DFT results

r2SCAN+rVV10 predicts that InBa<sub>2</sub>Se<sub>4</sub> (P2<sub>1</sub>/c, No. 14) has a density of 5.30 g/cm³, an energy above competing phases of 2 meV/atom and a cohesive energy of 4.23 eV/atom.
r2SCAN+rVV10 gives La4SbTe3 (I4/mmm) a density of 6.47 g/cm³, an energy above competing phases of 2 meV/atom, a cohesive energy of 5.19 eV/atom and a states at Fermi level of 0.55 per eV per atom.
r²SCAN gives Mn3Nb6O11 (P-3m1) a density of 6.13 g/cm³, an energy above competing phases of -37 meV/atom and a cohesive energy of 6.35 eV/atom.
r²SCAN predicts that CsTlF4 (Pbcm) has a density of 5.78 g/cm³, an energy above competing phases of -4 meV/atom and a cohesive energy of 3.46 eV/atom. Experiment gives CsTlF4 (Pca21) a density of 5.86 g/cm³ (X-ray).
r2SCAN+rVV10 gives Al<sub>7</sub>Ga<sub>8</sub>Ag<sub>16</sub>YTe<sub>32</sub> (I-4, No. 82) a density of 5.63 g/cm³, an energy above competing phases of 19 meV/atom and a cohesive energy of 3.26 eV/atom.
r2SCAN+rVV10 predicts that ScLiSb (P4/nmm, No. 129) has a density of 4.64 g/cm³, an energy above competing phases of 25 meV/atom, a cohesive energy of 3.74 eV/atom and a states at Fermi level of 0.45 per eV per atom.
r²SCAN predicts that Zn<sub>3</sub>Ni<sub>4</sub>Fe (P4/mmm, No. 123) has a density of 8.75 g/cm³, an energy above competing phases of 17 meV/atom, a cohesive energy of 3.66 eV/atom and a states at Fermi level of 0.43 per eV per atom.
HSE06 predicts that eta-phase Fe<sub>2</sub>Ti<sub>4</sub>O has a density of 5.69 g/cm³ and an energy above competing phases of 51 meV/atom.
GGA-PBEsol gives Sn<sub>2</sub>Rh<sub>3</sub>Tb (P-3m1, No. 164) a density of 11.05 g/cm³, an energy above competing phases of 62 meV/atom and a states at Fermi level of 0.65 per eV per atom.
r²SCAN predicts that Zn<sub>2</sub>AgCu (P4/mmm, No. 123) has a density of 8.98 g/cm³, an energy above competing phases of 24 meV/atom, a cohesive energy of 2.50 eV/atom and a states at Fermi level of 0.22 per eV per atom.
r²SCAN predicts that ScCs<sub>3</sub>F<sub>6</sub> (P4/mnc, No. 128) has a density of 4.21 g/cm³, an energy above competing phases of -13 meV/atom and a cohesive energy of 4.67 eV/atom.
r²SCAN predicts that NbSi (Cmcm, No. 63) has a density of 6.55 g/cm³, an energy above competing phases of 41 meV/atom, a cohesive energy of 6.16 eV/atom and a states at Fermi level of 0.51 per eV per atom.
r²SCAN predicts that BiLiO<sub>2</sub> (Pbcm, No. 57) has a density of 6.50 g/cm³, an energy above competing phases of 96 meV/atom and a cohesive energy of 3.89 eV/atom.
r²SCAN gives Ag8Cd15PdAl8O32 (I-4) (no spin) a density of 6.34 g/cm³ and a cohesive energy of 4.12 eV/atom.
r2SCAN+rVV10 gives Ta<sub>2</sub>KS<sub>4</sub> (Imm2, No. 44) (no spin) a density of 5.66 g/cm³, a cohesive energy of 5.67 eV/atom and a states at Fermi level of 0.334 per eV per atom.
r²SCAN predicts that Ta4NbGe3 (I4/mcm) has a density of 13.03 g/cm³, an energy above competing phases of 29 meV/atom, a cohesive energy of 6.65 eV/atom and a states at Fermi level of 0.42 per eV per atom.
r2SCAN+D4 gives Ga<sub>2</sub>HgSe<sub>3</sub> (P2<sub>1</sub>/m, No. 11) a density of 5.27 g/cm³ and an energy above competing phases of 81 meV/atom.
r²SCAN gives Ti<sub>2</sub>Sc<sub>2</sub>N<sub>3</sub> (C2/m, No. 12) a density of 4.50 g/cm³, an energy above competing phases of 41 meV/atom, a cohesive energy of 6.37 eV/atom and a states at Fermi level of 0.38 per eV per atom.
GGA-PBEsol gives TaHfN (P4/nmm, No. 129) a density of 14.93 g/cm³, an energy above competing phases of 47 meV/atom and a states at Fermi level of 0.49 per eV per atom.
r2SCAN+rVV10 gives Gd2BiI2 (P-3m1) a density of 7.17 g/cm³, an energy above competing phases of 15 meV/atom, a cohesive energy of 4.15 eV/atom and a states at Fermi level of 0.39 per eV per atom.
r²SCAN predicts that W<sub>7</sub>Ta (P4/mmm, No. 123) has a density of 18.95 g/cm³, an energy above competing phases of 0 meV/atom, a cohesive energy of 8.03 eV/atom and a states at Fermi level of 0.31 per eV per atom.
r²SCAN predicts that CdZr (P4/nmm, No. 129) has a density of 7.75 g/cm³, an energy above competing phases of 15 meV/atom, a cohesive energy of 3.51 eV/atom and a states at Fermi level of 0.70 per eV per atom.
r²SCAN gives Nd<sub>5</sub>Te<sub>7</sub> (C2/m, No. 12) a density of 6.35 g/cm³, an energy above competing phases of 24 meV/atom and a states at Fermi level of 0.18 per eV per atom.
r2SCAN+rVV10 predicts that Nb<sub>2</sub>ZrZnO<sub>8</sub> (P2, No. 3) has a density of 5.64 g/cm³, an energy above competing phases of 19 meV/atom and a cohesive energy of 6.62 eV/atom.